Compound	System	Method	Remark	Shortest Si–Cl bond length [Å]	d_max(Si–Cl) [Å]	Shortest Si–O bond length to the surface [Å]	Longest Si–O bond length to the surface [Å]	Height z (z = 0 at the top heavy atom of the adsorbate-free surface) [Å]
bare wurtzite ZnO(10-10)	Si atom (in Cl2Si; bonded to 2 Cl, and to 2 O of the surface) of the adsorbed product of the step SiCl3* → SiCl2* + Cl* (earlier: Si2Cl6 dissociates at its bond to SiCl3; SiCl3 = trichlorosilyl), coverage 0.75 per nm²	r²SCAN+rVV10	the product may have lower forms	2.06	2.09	1.58	1.63	1.2